DFT results

[PET-MAD-S 1.6 (machine-learned potential)] Sc6Rh5Ge in Immm (remark: without LO-TO splitting): highest optical phonon frequency at Γ = 295 cm^-1
[mBEEF] tetragonal AmOCl in P4/nmm, neutral lithium in an interstitial position (Li_i), 24-atom cell (remark: doubtful): electronic density of states near the Fermi level (within about 0.4 eV) = 1.251 states/eV per atom, spin polarization near E_F = 100 %
[DFT-PBEsol] Mg7ZnSeTe7 in Pmm2: low-frequency dielectric constant = 8.4
[DFT (r2SCAN)] tetragonal Ga6ScMg in P4/mmm, lead-on-gallium substitution (PbGa) (site 1 of 2), 1 in 24: electronic density of states near the Fermi level (within about 0.4 eV) = 0.381 states/eV per atom
[rev-vdW-DF2] rhombohedral GaInRh3S2 in R-3m: cell volume per atom = 17.3 Å³ per atom
[DFT (r2SCAN)] tetragonal GaPt2CaSi in P4/nmm: formation energy per atom = -1.01 eV atom⁻¹
[hybrid DFT (HSE06)] Hf3W2Ti3Si8 in Pm: electronic density of states near the Fermi level (within about 0.4 eV) = 0.383 states/eV per atom
[rVV10] cubic AlCr4Te8 in F-43m, neutral tellurium vacancy (VTe) (3-fold site), 26-atom cell, from the pure elements (remark: doubtful: it includes the strain energy of another functional's geometry): energy of formation = 1.73 eV
[hybrid DFT (HSE06)] hexagonal YH2Cl in P6/mmm, (11-20) slab, 7.6 Å film: ionization potential (IP) = 5.86 eV
[hybrid DFT (HSE06)] Cu2BiInSe4 in I-42m, neutral Cu-on-In antisite, 32-atom cell, from the pure elements (remark: doubtful: it includes the strain energy of another functional's geometry): energy of formation = 1.86 eV
[DFT-PBEsol] Fe6Co in I4/mmm, (110) surface, 7.9 Å film: electronic density of states near the Fermi level (within about 0.2 eV) = 1.032 states/eV per atom, spin polarization near E_F = -0.41 %, highest spin magnetic moment among all atomic sites = 2.734 Bohr magnetons
[hybrid DFT (HSE06)] monoclinic V5S8 in C2/m, chromium-on-vanadium substitution (Cr_V) (site 3 of 3), 1 in 10 (remark: doubtful): net spin magnetization integrated over the cell = 6.33 Bohr magnetons, highest spin magnetic moment among all atomic sites = 2.767 Bohr magnetons